DFT (r2SCAN) gives the (2-1-11) surface of Ti6Cu8O3 (P-3) a WF of 3.92 eV. DFT (r2SCAN) predicts that the (0001) surface of W2OsN (P63/mmc) has a WF of 5.77 eV. DFT (r2SCAN) predicts that the (0001) surface of Ti3V2Si3 (P63/mcm) has a WF of 3.68 eV. DFT (r2SCAN) gives the (301) surface of NaCu4Cd2Ga5 (P4/mbm) a WF of 4.13 eV. r2SCAN+rVV10 predicts that La3CSb(2 1 0) surface (Pm-3m) has a WF of 2.62 eV. DFT (r2SCAN) gives the (211) surface of B2 FeRh (Pm-3m) a WF of 4.28 eV. vdW-DF3-opt2 predicts that TiZrSe4(0 0 1) surface (P2/m) has a WF of 5.62 eV. DFT (r2SCAN) predicts that Pt3Er(1 1 1) surface (Pm-3m) has a WF of 4.52 eV.